crystal  space group  case  theory  formation energy [eV]
hexagonal InNi3Mg2  P63/mmc, #194  neutral missing In atom (v_In), relative to the pure elements, supercell of 36 atoms  DFT (PBEsol)  2.07
Ti5VC3  Cmmm  neutral V vacancy, 36-atom cell, from the pure elements  DFT (PBEsol)  4.95